Simulation summary

DFT (r2SCAN) predicts that BiPd3Mn2Ti2 in P4/nmm has a calculated density of 8.21 g cm⁻³, an E_hull (compound itself excluded from the hull) of 125 meV atom⁻¹, a cohesive energy E_c of 4.15 eV/atom and a density of states at the Fermi level of 0.53 per eV per atom.
r2SCAN+rVV10 predicts that SnIn2Mg3Te8 in P-4 has a calculated density of 4.84 g cm⁻³ and a cohesive energy E_c of 3.04 eV/atom.